Computed values

- (-201) surface of θ (C2/m) Al2O3, with water at a chemical potential of -1.5 eV from a free molecule's energy at 0 K, lowest termination found: r2SCAN+rVV10 (remark: this method missed its lab check) γ_surf 1.20 J/m^2
- (010) surface of brookite (Pbca) TiO2, long axis a, with water at a chemical potential of -1.0 eV from a free molecule's energy at 0 K, lowest termination found: r2SCAN+rVV10 (remark: this method missed its lab check) γ_surf 1.04 J/m^2
- (101)-oriented surface of P21/c monoclinic Hf0.5Zr0.5O2, with water at a chemical potential of -1.5 eV from a free molecule's energy at 0 K, lowest termination found: r2SCAN+rVV10 (remark: this method missed its lab check) γ_surf 1.63 J/m^2